r²SCAN+rVV10 predicts that the reaction AsH2C(CH3)3(g) → AsHC(CH3)3* + H* (dissociative adsorption) at the two atoms of one dimer (bare Ge and bare Ge) on 2×1-reconstructed clean Ge(001) (2.56 nm² surface cell) has a As-Ge distance at the transition state (a bond that the reaction forms) of 2.45 Å, a H-Ge distance at the transition state (a bond that the reaction forms) of 2.04 Å, a As-H distance at the transition state (a bond that the reaction breaks) of 1.69 Å and a lower bound on the transition state's imaginary frequency of 702 cm-1. r²SCAN+rVV10 predicts that the reaction AsH3(g) → AsH2* + H* (dissociative adsorption) at the two atoms of one dimer (bare Ge and bare Ge) on clean Ge0.875Sn0.125(001)-2×1, strained to the lattice of Ge (−1.9%) (2.56 nm² cell) (remark: one random arrangement of the alloy) has a As-Ge distance at the transition state (a bond that the reaction forms) of 2.47 Å, a H-Ge distance at the transition state (a bond that the reaction forms) of 2.01 Å, a As-H distance at the transition state (a bond that the reaction breaks) of 1.69 Å and a lower bound on the transition state's imaginary frequency of 848 cm-1.